First-principles data

We ran r2SCAN+rVV10 on strontium nickelate [#62] and found that its density is 5.45 g/cm³, its energy above competing phases is -79 meV/atom and its cohesive energy is 5.09 eV/atom. When V2CN [P63/mmc] is calculated with r2SCAN, the density is 6.00 g/cm³, the energy above competing phases is 89 meV/atom, the cohesive energy is 6.33 eV/atom and the states at Fermi level is 0.34 per eV per atom. In experiments on PdBiTe (michenerite, P213), the density is 10 g/cm³ (calculated from X-ray cell). We ran vdW-DF-cx on PdBiTe [#156] and found that its density is 9.72 g/cm³, its energy above competing phases is 46 meV/atom and its states at Fermi level is 0.50 per eV per atom. We ran r2SCAN on ordered CoGe<sub>0.3</sub>Si<sub>0.7</sub> [#4] and found that its density is 7.60 g/cm³, its energy above competing phases is 38 meV/atom and its states at Fermi level is 0.17 per eV per atom. When Tl(IO3)(SeO4) [P-1] is calculated with r2SCAN+rVV10, the density is 5.91 g/cm³, the energy above competing phases is 17 meV/atom and the cohesive energy is 3.23 eV/atom. We ran r2SCAN+rVV10 on AuLaKAs [#123] and found that its density is 6.04 g/cm³, its energy above competing phases is 238 meV/atom and its cohesive energy is 3.82 eV/atom. We ran r2SCAN+rVV10 on Sn<sub>3</sub>O<sub>2</sub>F<sub>2</sub> [#36] and found that its density is 5.86 g/cm³, its energy above competing phases is 36 meV/atom and its cohesive energy is 4.40 eV/atom. When InTiNi<sub>2</sub> [#225] is calculated with r2SCAN, the density is 8.33 g/cm³, the energy above competing phases is 24 meV/atom, the cohesive energy is 4.45 eV/atom and the states at Fermi level is 0.87 per eV per atom. When Ni2V2O7 [P21/c] is calculated with r2SCAN+rVV10, the density is 4.53 g/cm³, the energy above competing phases is 1 meV/atom and the cohesive energy is 5.72 eV/atom. We ran PBEsol on Pt<sub>4</sub>ErLa [#216] and found that its density is 16.07 g/cm³ and its states at Fermi level is 0.25 per eV per atom. When Pd<sub>33</sub>Se<sub>4</sub> [#65] is calculated with r2SCAN+rVV10, the density is 10.42 g/cm³, the energy above competing phases is 53 meV/atom, the cohesive energy is 4.30 eV/atom and the states at Fermi level is 1.16 per eV per atom. When ZnMgTh<sub>2</sub>As<sub>2</sub>N<sub>2</sub> [#115] is calculated with r2SCAN, the density is 7.78 g/cm³, the energy above competing phases is -15 meV/atom and the cohesive energy is 5.22 eV/atom. When ZrUC<sub>2</sub> [#123] is calculated with r2SCAN, the density is 10.27 g/cm³, the cohesive energy is 7.20 eV/atom and the states at Fermi level is 0.581 per eV per atom. We ran r2SCAN+rVV10 on WNb<sub>3</sub>C<sub>4</sub> [#221] and found that its density is 9.68 g/cm³, its energy above competing phases is 117 meV/atom, its cohesive energy is 7.88 eV/atom and its states at Fermi level is 0.38 per eV per atom. When VAgCs<sub>2</sub>Te<sub>4</sub> [#70] is calculated with r2SCAN+rVV10, the density is 5.02 g/cm³ and the cohesive energy is 3.21 eV/atom. We ran r2SCAN on Ti6NiPd [Pm-3] and found that its density is 6.05 g/cm³, its energy above competing phases is 18 meV/atom, its cohesive energy is 4.87 eV/atom and its states at Fermi level is 0.90 per eV per atom.